{"formula": "CaTiO3", "sg": "R3m", "measured": "CaTiO3 (perovskite, Pnma): formation enthalpy = -1658.5 kJ/mol (298 K)", "xc": "DFT (r2SCAN)", "E_f [eV per atom]": -3.43}
{"formula": "NbTe₂", "case": "2D sheet", "xc": "AM05", "E_f [eV per atom]": -0.39}
{"formula": "tetragonal Zn₂Sc", "sg": "I4/mmm", "xc": "revTPSS", "remark": "doubtful: it includes the strain energy of another functional's geometry", "E_f [eV per atom]": -0.26}
{"formula": "monoclinic PtTiS₂Se₂", "sg": "P2/m", "xc": "DFT (PBEsol)", "remark": "doubtful: it includes the strain energy of another functional's geometry", "E_f [eV per atom]": -0.74}
{"formula": "monoclinic In₈P₃As₅", "sg": "Pm", "case": "Pm chemical order, 46% hetero-pairs", "xc": "DFT (r2SCAN)", "E_f [eV per atom]": -0.38}
{"formula": "monoclinic Zn₂CdSnO₄", "sg": "Pm", "xc": "SCAN", "remark": "doubtful: it includes the strain energy of another functional's geometry", "E_f [eV per atom]": -1.39}
{"formula": "tetragonal TiZrN₂", "sg": "P4/mmm", "xc": "DFT (r2SCAN)", "E_f [eV per atom]": -1.91}
{"formula": "orthorhombic Ge₃HfF₁₀", "sg": "Pmmm", "xc": "DFT (PBE)", "E_f [eV per atom]": -2.40}
{"formula": "hexagonal Ti₂Zr₃Si₃", "sg": "P6₃/mcm", "xc": "DFT-LDA", "remark": "doubtful: it includes the strain energy of another functional's geometry", "E_f [eV per atom]": -0.90}
{"formula": "Ba3Zr3In2N2", "sg": "P-4m2", "xc": "DFT (PBEsol)", "E_f [eV per atom]": -0.41}
{"formula": "CdZn5Te6", "sg": "Amm2", "xc": "r2SCAN+rVV10", "remark": "doubtful: it includes the strain energy of another functional's geometry", "E_f [eV per atom]": -0.22}
{"formula": "rhombohedral AlInNSb", "sg": "R3m", "xc": "DFT (PBEsol)", "remark": "doubtful: it includes the strain energy of another functional's geometry", "E_f [eV per atom]": -0.09}